Simulation summary

[DFT (r2SCAN)] SrCuOS in Pm, As substituting for S (next to 1 Cu), 1 in 8 (remark: doubtful: it includes the strain energy of another functional's geometry): substitution energy E_sub = 1.17 eV